Computed values

Q: What does HSE06 on r2SCAN+rVV10 geometries give for P21/c Hf₀.₅Zr₀.₅O₂ with 18.8% of the cations replaced by Er, charge-balanced by O vacancies at 4.69% site concentration (zero pressure, one Hf₁₃Zr₁₃Er₆O₆₁ SQS) (remark: not checked against measurements; the polar phase is strongly distorted; a more distorted form of the stress-free polar phase is lower)?
A: The energy above the polar orthorhombic phase (Pca2_1) is -38.2 meV per formula unit.

Task: estimate the r2SCAN result for monoclinic (P21/c) HfO₂ with V on 6.25% of cation sites and N on 3.12% of anion sites (zero pressure, one Hf₃₀V₂O₆₂N₂ SQS) (remark: not checked against measurements).
Answer: energy above the polar orthorhombic phase (Pca2_1) -64.7 meV per formula unit

Task: estimate the PBEsol result for t-Hf₀.₅Zr₀.₅O₂ (space group P42/nmc) co-doped with 3.12% Al and 3.12% Y on cation sites plus 1.56% compensating V_O per O site (zero pressure, one Hf₁₅Zr₁₅AlYO₆₃ SQS) (remark: the same calculation in r2SCAN+rVV10 missed its lab check).
Answer: energy above the polar orthorhombic phase (Pca2_1) 12.5 meV per formula unit

Task: estimate the r2SCAN result for non-polar orthorhombic (Pbcn) Hf0.5Zr0.5O2 with Sc on 6.25% of the cation sites, compensating vacancies on 1.56% of the O sites and uncompensated vacancies on 1.56% of the O sites (stress-free, one quasi-random Hf15Zr15Sc2O62 cell) (remark: not checked against measurements; an electronic state is unsure).
Answer: energy above the polar orthorhombic phase (Pca2_1) 80.6 meV per formula unit

Task: estimate the r2SCAN+rVV10 result for N-doped tetragonal (P42/nmc) ZrO₂ with N on 6.25% of anion sites and charge-compensating O vacancies on 3.12% of O sites (fully relaxed Zr₃₂O₅₈N₄ supercell) (remark: this method missed its lab check; the polar phase is strongly distorted; a more distorted form of the stress-free polar phase is lower).
Answer: energy above the polar orthorhombic phase (Pca2_1) -23.5 meV per formula unit

Task: estimate the r2SCAN+rVV10 result for P21/c ZrO₂ with 6.25% of the cations replaced by Ba, charge-balanced by O vacancies at 3.12% site concentration (zero pressure, one Zr₃₀Ba₂O₆₂ SQS) (remark: not checked against measurements).
Answer: energy above the polar orthorhombic phase (Pca2_1) -11.0 meV per formula unit

Q: What does r2SCAN give for Gd/Ta co-doped tetragonal HfO₂ (P42/nmc) with 12.5% Gd and 12.5% Ta on the cation sites (zero pressure, one Hf₂₄Gd₄Ta₄O₆₄ SQS) (remark: the same calculation in r2SCAN+rVV10 missed its lab check; the tetragonal cell has distorted in this method)?
A: The energy above the polar orthorhombic phase (Pca2_1) is 6.3 meV per formula unit.

Q: What does r2SCAN+rVV10 give for (Y, Ta):HfO₂, antipolar orthorhombic Pbca, Y/(all cations) = 12.5%, Ta/(all cations) = 12.5% (zero pressure, one Hf₂₄Y₄Ta₄O₆₄ SQS) (remark: not checked against measurements)?
A: The energy above the polar orthorhombic phase (Pca2_1) is -16.1 meV per formula unit.

Task: estimate the LDA result for tetragonal (P42/nmc) HfO2 with Y on 3.12% of the cation sites, Sc on 3.12% of the cation sites and compensating vacancies on 1.56% of the O sites (stress-free, one quasi-random Hf30YScO63 cell) (remark: the same calculation in r2SCAN+rVV10 missed its lab check; the tetragonal cell is distorted, and is tetragonal only on average).
Answer: energy above the polar orthorhombic phase (Pca2_1) 30.6 meV per formula unit

Task: estimate the HSE06 on r2SCAN+rVV10 geometries result for Ce-substituted Pbca ZrO₂ (antipolar orthorhombic), Ce/(all cations) = 3.12% (zero pressure, one Zr₃₁CeO₆₄ SQS) (remark: not checked against measurements).
Answer: energy above the polar orthorhombic phase (Pca2_1) -5.8 meV per formula unit

Task: estimate the PBEsol result for ZrO₂ with the monoclinic P21/c structure and dual cation substitution by In (3.12%) and Nb (3.12%) (zero pressure, one Zr₃₀InNbO₆₄ SQS) (remark: not checked against measurements).
Answer: energy above the polar orthorhombic phase (Pca2_1) -49.6 meV per formula unit

Q: What does LDA give for monoclinic (P21/c) HfO2 with Gd on 12.5% of the cation sites and Nb on 12.5% of the cation sites (stress-free, one quasi-random Hf24Gd4Nb4O64 cell) (remark: not checked against measurements)?
A: The energy above the polar orthorhombic phase (Pca2_1) is -24.4 meV per formula unit.

Task: estimate the LDA result for t-HfO₂ (space group P42/nmc) co-doped with 12.5% Gd and 6.25% Ge on cation sites plus 3.12% compensating V_O per O site (zero pressure, one Hf₂₆Gd₄Ge₂O₆₂ SQS) (remark: the same calculation in r2SCAN+rVV10 missed its lab check; the tetragonal cell is distorted, and is tetragonal only on average).
Answer: energy above the polar orthorhombic phase (Pca2_1) -51.9 meV per formula unit

Q: What does r2SCAN+rVV10 give for monoclinic (P21/c) ZrO2 with La on 6.25% of the cation sites, Ti on 3.12% of the cation sites and compensating vacancies on 1.56% of the O sites (stress-free, one quasi-random Zr29La2TiO63 cell) (remark: not checked against measurements)?
A: The energy above the polar orthorhombic phase (Pca2_1) is -13.7 meV per formula unit.

Task: estimate the PBEsol result for antipolar orthorhombic (Pbca) Hf0.5Zr0.5O2 with Lu on 12.5% of the cation sites and Nb on 12.5% of the cation sites (stress-free, one quasi-random Hf12Zr12Lu4Nb4O64 cell) (remark: not checked against measurements).
Answer: energy above the polar orthorhombic phase (Pca2_1) -12.6 meV per formula unit

Q: What does r2SCAN give for tetragonal (P42/nmc) ZrO₂ doped with Ge on 3.12% of the cation sites, plus uncompensated vacancies on 3.12% of the O sites (zero pressure, one Zr₃₁GeO₆₂ SQS) (remark: the same calculation in r2SCAN+rVV10 missed its lab check)?
A: The energy above the polar orthorhombic phase (Pca2_1) is 10.2 meV per formula unit.

Task: estimate the HSE06 on r2SCAN+rVV10 geometries result for cobalt-doped HfO₂, antipolar orthorhombic phase (Pbca), 6.25% of cation sites doped, 3.12% of oxygen sites vacant as compensation (zero pressure, one Hf₃₀Co₂O₆₂ SQS) (remark: not checked against measurements).
Answer: energy above the polar orthorhombic phase (Pca2_1) -10.3 meV per formula unit

Q: What does PBEsol give for Gd/Ta co-doped tetragonal ZrO₂ (P42/nmc) with 12.5% Gd and 12.5% Ta on the cation sites (zero pressure, one Zr₂₄Gd₄Ta₄O₆₄ SQS) (remark: the same calculation in r2SCAN+rVV10 missed its lab check)?
A: The energy above the polar orthorhombic phase (Pca2_1) is -16.0 meV per formula unit.

Q: What does LDA give for C-doped monoclinic HfO₂ (P21/c) with 6.25% of cation sites substituted (zero pressure, one Hf₃₀C₂O₆₄ SQS) (remark: not checked against measurements)?
A: The energy above the polar orthorhombic phase (Pca2_1) is -50.9 meV per formula unit.

Q: What does r2SCAN give for (Y, Nb):ZrO₂, antipolar orthorhombic Pbca, Y/(all cations) = 12.5%, Nb/(all cations) = 12.5% (zero pressure, one Zr₂₄Y₄Nb₄O₆₄ SQS) (remark: not checked against measurements)?
A: The energy above the polar orthorhombic phase (Pca2_1) is -5.2 meV per formula unit.

Q: What does PBEsol give for dysprosium-doped Hf₀.₅Zr₀.₅O₂, antipolar orthorhombic phase (Pbca), 12.5% of cation sites doped, 3.12% of oxygen sites vacant as compensation (zero pressure, one Hf₁₄Zr₁₄Dy₄O₆₂ SQS) (remark: not checked against measurements)?
A: The energy above the polar orthorhombic phase (Pca2_1) is -0.3 meV per formula unit.

Task: estimate the r2SCAN+rVV10 result for lutetium-doped Hf₀.₅Zr₀.₅O₂, antipolar orthorhombic phase (Pbca), 6.25% of cation sites doped, 1.56% of oxygen sites vacant as compensation (zero pressure, one Hf₁₅Zr₁₅Lu₂O₆₃ SQS) (remark: not checked against measurements).
Answer: energy above the polar orthorhombic phase (Pca2_1) -13.5 meV per formula unit

Q: What does r2SCAN+rVV10 give for charge-compensated Mo-doped monoclinic HfO₂ (P21/c) with Mo on 6.25% of the metal sites and metal vacancies on 3.12% of the metal sites (zero pressure, one Hf₂₉Mo₂O₆₄ SQS) (remark: not checked against measurements)?
A: The energy above the polar orthorhombic phase (Pca2_1) is -47.4 meV per formula unit.

Task: estimate the PBEsol result for Ti-doped monoclinic ZrO₂ (P21/c) with 25% of cation sites substituted (zero pressure, one Zr₂₄Ti₈O₆₄ SQS) (remark: not checked against measurements).
Answer: energy above the polar orthorhombic phase (Pca2_1) -70.7 meV per formula unit